compound  system  functional  remark  result
clean tungsten (110) surface  reaction Zr(NMe2)4 → C8H23N4Zr* + H* (by C-H scission; Zr(NMe2)4 = tetrakis(dimethylamido)zirconium) at a full inhibitor layer of acetic acid (bound by AcOH → C2H3O2* + ½ H2; 7.4 per nm²), less one molecule per cell,, 10 Pa gas pressure, 1.48 nm² cell  transition-state theory on optB88-vdW//r²SCAN+rVV10  not checked against measurements; a product has no bond to the surface, and might desorb; an unconfirmed saddle; assumes that the H is carried off; with estimated vibrations  log10 of the net rate per site in s⁻¹, ignoring competing reactions (150 °C) -21.9; log10 of the net rate per site in s⁻¹, ignoring competing reactions (250 °C) -19.1; log10 of the net rate per site in s⁻¹, ignoring competing reactions (350 °C) -17.2
amorphous Al$_{2}$O$_{3}$ with 7.2×10¹⁴ OH/cm²  reaction Mo(NMe2)4 → Mo(NMe2)3* + NMe2* (with one of the surface's OH pulled off it and onto the Mo in the product's settled form, so that the unit has no bond to the surface; Mo(NMe2)4 = tetrakis(dimethylamido)molybdenum), 10 Pa gas pressure, 1.11 nm² cell  transition-state theory on rev-vdW-DF2//r²SCAN+rVV10  this method missed its lab check on sticking probabilities; a higher saddle may lie on the way; a lower, reacted state exists; a product has no bond to the surface, and might desorb; a structure isn't fully relaxed; crowded by its periodic images; one patch of a glass that a learned potential made; other bonds change too; the product can fall back, so it assumes a further step that takes 1 s; the slab has a lower form; with estimated vibrations  log10 of the net rate per site in s⁻¹, ignoring competing reactions (150 °C) -13.4; log10 of the net rate per site in s⁻¹, ignoring competing reactions (250 °C) -14.4; log10 of the net rate per site in s⁻¹, ignoring competing reactions (350 °C) -15.0; log10 of the net rate per site in s⁻¹, ignoring competing reactions (450 °C) -15.5
clean ruthenium (0001) surface  reaction Hf(OtBu)4 → Hf(OtBu)3* + OtBu* (Hf(OtBu)4 = tetrakis(tert-butoxo)hafnium) at a full inhibitor layer of pyridine (bound by pyridine → pyridine*; 2.5 per nm²), less one molecule per cell,, 10 Pa gas pressure, 1.57 nm² cell  transition-state theory on r²SCAN+rVV10  not checked against measurements; from a constrained structure, not a true saddle; the product can fall back, so it assumes a further step that takes 1 s; with estimated vibrations  log10 of the net rate per site in s⁻¹, ignoring competing reactions (150 °C) -5.8; log10 of the net rate per site in s⁻¹, ignoring competing reactions (250 °C) -8.1; log10 of the net rate per site in s⁻¹, ignoring competing reactions (350 °C) -9.6
amorphous SiO$_{2}$ with 4.1×10¹⁴ OH/cm²  reaction O-[C3H9Si]* + Mo(NMe2)4 → O-Mo(NMe2)3* + [C3H9Si]NMe2 (Mo(NMe2)4 = tetrakis(dimethylamido)molybdenum) at a full inhibitor layer of (dimethylamino)trimethylsilane (bound by SiMe3(NMe2) + H* → SiC3H9* + C2H7N; 2.8 per nm²), 10 Pa gas pressure, 1.45 nm² cell  transition-state theory on ωB97M-V//r²SCAN+rVV10  not checked against measurements; its electronic state is in doubt; one patch of a glass that a learned potential made; the slab has a lower form; with estimated vibrations  log10 of the net rate per site in s⁻¹, ignoring competing reactions (150 °C) -29.0; log10 of the net rate per site in s⁻¹, ignoring competing reactions (250 °C) -24.4; log10 of the net rate per site in s⁻¹, ignoring competing reactions (350 °C) -21.3
NH$_{2}$/NH-terminated amorphous Si$_{3}$N$_{4}$ (4.3 NH$_{2}$/nm², 4.3 NH/nm²)  reaction [C2H2N3]* + Mo(CO)6 → [C2H2N3]Mo(CO)5* + CO at a full inhibitor layer of 1,2,4-triazole (bound by triazole + NH2* → C2H2N3* + NH3; 3.4 per nm²), less one molecule per cell,, 10 Pa gas pressure, 1.16 nm² cell  transition-state theory on rev-vdW-DF2//r²SCAN+rVV10  not checked against measurements; its edge-sharing tetrahedra may be unusually reactive; one patch of a glass that a learned potential made; the slab has a lower form; with estimated vibrations  log10 of the net rate per site in s⁻¹, ignoring competing reactions (150 °C) -9.3; log10 of the net rate per site in s⁻¹, ignoring competing reactions (250 °C) -7.5; log10 of the net rate per site in s⁻¹, ignoring competing reactions (350 °C) -6.2
bare Mo(110)  reaction MoO2Cl2 → MoO2Cl2* (between the inhibitors) at a full inhibitor layer of trimethoxy(propyl)silane (bound by Si(nPr)(OMe)3 → SiC5H13O2* + CH2O* + ½ H2; 2.0 per nm²), 1.54 nm² cell, gas at 10 Pa  transition-state theory on rev-vdW-DF2//r²SCAN+rVV10  not checked against measurements; from a constrained structure, not a true saddle; the adsorbed precursor is ionized, so this holds only at about one per cell; the top may be a constrained point on the way into the layer; with estimated vibrations  log10 of the net rate per site in s⁻¹, ignoring competing reactions (250 °C) 4.2; log10 of the net rate per site in s⁻¹, ignoring competing reactions (400 °C) 3.7; log10 of the net rate per site in s⁻¹, ignoring competing reactions (550 °C) 3.1
amorphous HfO2 with 6.7 OH per nm²  reaction [C2H5S]* + Hf(NMe2)4 → NMe2* + [C2H5S]Hf(NMe2)3 (Hf(NMe2)4 = tetrakis(dimethylamido)hafnium) at a full inhibitor layer of ethanethiol (bound by EtSH + OH* → C2H5S* + H2O; 3.3 per nm²), less one molecule per cell,, 1.19 nm² cell, gas at 10 Pa  transition-state theory on rev-vdW-DF2//r²SCAN+rVV10  not checked against measurements; an unconfirmed saddle; in the adsorbed product the ligand only bridges to the surface; one patch of a glass that a learned potential made; the separated products may be too high; with estimated vibrations  log10 of the net rate per site in s⁻¹, ignoring competing reactions (150 °C) -5.3; log10 of the net rate per site in s⁻¹, ignoring competing reactions (250 °C) -5.8; log10 of the net rate per site in s⁻¹, ignoring competing reactions (350 °C) -6.1
clean copper (111) surface  reaction [C5H4N]* + HfCl4 → Cl* + [C5H4N]HfCl3* at a full inhibitor layer of pyridine (bound by pyridine → C5H4N* + ½ H2; 4.7 per nm²), less one molecule per cell,, 10 Pa gas pressure, 1.48 nm² cell  transition-state theory on rev-vdW-DF2//r²SCAN+rVV10  not checked against measurements; from a constrained structure, not a true saddle; the product can fall back, so it assumes a further step that takes 1 s; with estimated vibrations  log10 of the net rate per site in s⁻¹, ignoring competing reactions (150 °C) -15.7; log10 of the net rate per site in s⁻¹, ignoring competing reactions (250 °C) -15.0; log10 of the net rate per site in s⁻¹, ignoring competing reactions (350 °C) -14.5
bare TiN(100)  reaction [C4H9S]* + WCl5 → Cl* + [C4H9S]WCl4 at a full inhibitor layer of butanethiol (bound by BuSH → C4H9S* + ½ H2; 5.6 per nm²), 1.78 nm² cell, gas at 10 Pa  transition-state theory on rev-vdW-DF2//r²SCAN+rVV10  not checked against measurements; from a constrained structure, not a true saddle; in the adsorbed product the ligand only bridges to the surface; other bonds change too; the reference layer relaxed to a lower form; the top may be a constrained point on the way into the layer; with estimated vibrations  log10 of the net rate per site in s⁻¹, ignoring competing reactions (250 °C) -25.0; log10 of the net rate per site in s⁻¹, ignoring competing reactions (400 °C) -19.6; log10 of the net rate per site in s⁻¹, ignoring competing reactions (550 °C) -16.2
amorphous TiO$_{2}$ with 4.1×10¹⁴ OH/cm²  reaction [C6H6N]* + TiCl4 → Cl* + [C6H6N]TiCl3 at a full inhibitor layer of aniline (bound by aniline + OH* → C6H6N* + H2O; 2.7 per nm²), 10 Pa gas pressure, 1.46 nm² cell  transition-state theory on rev-vdW-DF2//r²SCAN+rVV10  not checked against measurements; a lower path may exist; from a constrained structure, not a true saddle; in the adsorbed product the ligand only bridges to the surface; one patch of a glass that a learned potential made; the products lie above the transition state; the top may be a constrained point on the way into the layer; with estimated vibrations  log10 of the net rate per site in s⁻¹, ignoring competing reactions (150 °C) -2.0; log10 of the net rate per site in s⁻¹, ignoring competing reactions (250 °C) 0.8; log10 of the net rate per site in s⁻¹, ignoring competing reactions (350 °C) 2.4
Cu2O(100) with 5.6 bridging OH per nm² (a model of copper's native oxide)  reaction [C2H5O]* + Ru(EtCp)2 → EtCp* + [C2H5O]Ru(EtCp) (Ru(EtCp)2 = bis(ethylcyclopentadienyl)ruthenium) at a full inhibitor layer of ethanol (bound by EtOH + OH* → C2H5O* + H2O; 5.6 per nm²), less one molecule per cell,, 1.43 nm² cell, gas at 10 Pa  transition-state theory on HSE06-D3(BJ)//r²SCAN+rVV10  not checked against measurements; from a constrained structure, not a true saddle; the final products' energy is unknown; with estimated vibrations  log10 of the net rate per site in s⁻¹, ignoring competing reactions (150 °C) -50.5; log10 of the net rate per site in s⁻¹, ignoring competing reactions (250 °C) -41.0; log10 of the net rate per site in s⁻¹, ignoring competing reactions (350 °C) -34.4
Si(100)-(2×1), with one H on each dimer atom  reaction HfCp2Cl2 → Hf(C5H5)2Cl* + Cl* (opening one of the surface's Si-Si bonds; HfCp2Cl2 = dichlorobis(cyclopentadienyl)hafnium), 1.18 nm² cell, gas at 10 Pa  transition-state theory on HSE06-D3(BJ)//r²SCAN+rVV10  r2SCAN+rVV10 missed its lab check on sticking probabilities; a lower path may exist; the product can fall back, so it assumes a further step that takes 1 s; the saddle may be that of another motion; with estimated vibrations  log10 of the net rate per site in s⁻¹, ignoring competing reactions (150 °C) -19.1; log10 of the net rate per site in s⁻¹, ignoring competing reactions (250 °C) -15.8; log10 of the net rate per site in s⁻¹, ignoring competing reactions (350 °C) -14.0; log10 of the net rate per site in s⁻¹, ignoring competing reactions (450 °C) -13.9
hydroxylated monoclinic ZrO2(-111), with 4.5 bridging OH per nm²  reaction C4H9O2* + H* → C4H10O2 at a full inhibitor layer of butanal (bound by butanal + H* → C4H9O*; 3.0 per nm²), 1.33 nm² cell  transition-state theory on optB88-vdW//r²SCAN+rVV10  r2SCAN+rVV10 missed its lab check on layers' densities and losses; the reference surface relaxed to a lower form  log10 of the net rate per site in s⁻¹, ignoring competing reactions (150 °C) -10.3; log10 of the net rate per site in s⁻¹, ignoring competing reactions (250 °C) -4.7; log10 of the net rate per site in s⁻¹, ignoring competing reactions (350 °C) -1.0; log10 of the net rate per site in s⁻¹, ignoring competing reactions (450 °C) 1.7